Calculated properties

Q: What does PBEsol give for trigonal AlCuAg in #156?
A: The θ_D^el is 311.7 K.